First-principles data

ScAg2Ga [F-43m] / r2SCAN meta-GGA / L*: 74 / a*: -3 / b*: 10 / CIELAB chroma: 11
monoclinic Ca₂Pd₆Ge [C2/m] / r2SCAN meta-GGA / L*: 79 / a*: 1 / b*: 3 / CIELAB chroma: 3
Nb6IrSn [Pm-3] / r2SCAN meta-GGA / modulus of rigidity (G): 85.5 GPa / modulus of elasticity: 224 GPa / transverse contraction ratio: 0.31 / mass per unit volume: 10.1 g/cc / bulk modulus: 197 GPa / universal anisotropy factor A_U: 0.34
cubic La₃MgO [Pm3̄m] / r2SCAN+rVV10 / first-neighbor distance r(La–O): 2.55 angstrom / first-neighbor distance r(La–Mg): 3.61 angstrom
Y3Mg7Ir4 [C2/m] / r2SCAN meta-GGA / Y 4d electron count per atom (filled states): 2.2 / occupied Y 4d band centre relative to E_F: -2.44 eV / Ir 5d electron count per atom (filled states): 8.6 / occupied Ir 5d band centre relative to E_F: -2.33 eV
monoclinic Cs₃Rb₂InBr₆ [C2/m] / r2SCAN+rVV10 / absolute value of the nuclear quadrupole coupling constant of indium: 14.4 MHz / max. NQR freq. (In): 2.38 MHz
orthorhombic La₆AgAl₅ [Cmmm] / r2SCAN meta-GGA / Bader volume averaged over La sites: 25.5 Å^3 / Bader volume averaged over Ag sites: 28.8 Å^3 / Bader volume averaged over Al sites: 30.8 Å^3
tetragonal La₂Ir₄GaP₃ [P4̄m2] / r2SCAN meta-GGA (remark: metallic, and in good metals electrons carry most of the heat) / Pugh's ductility index (B/G): 2.68 / longitudinal wave speed c_L: 4.83 km/s / transverse speed of sound: 2.41 km/s / mean sound velocity v_m: 2.70 km/s / Debye temp.: 311 K / amorphous limit of the lattice thermal conductivity: 0.80 W/m-K